Computed values

Formula	System	Method	Remark	net Bader charge per unit area of the C [e/nm²]
the hcp Ru(0001) / 3.5 C atoms per nm² / hcp Ru(0001) junction	listed from the bottom up, close-packed rows parallel	r2SCAN	an idealized interface	-3.1
fcc rhodium (001) junction containing 6.9 carbon atoms per square nanometre at the interface	bottom-to-top order, close-packed directions parallel	r2SCAN	an idealized interface	-4.0
C at 3.2 atoms per nm² sandwiched by CsCl-type RuAl(110) on either side	bottom-to-top order, close-packed directions parallel	r2SCAN	an idealized interface; a lower structure may exist	-5.1
the fcc Ir(111) / 6.9 C atoms per nm² / fcc Ir(111) junction	listed from the bottom up, close-packed rows parallel, the two leads aligned	r2SCAN	an idealized interface	-4.3